Calculated properties

Task: estimate the DFT (PBEsol) result for Ca2HgZnTe4 (R3m).
Answer: energy of formation -0.75 eV per atom

Task: estimate the SevenNet-l3i5 (machine-learned potential) result for MgZn4O5 (I-4).
Answer: energy of formation -1.67 eV per atom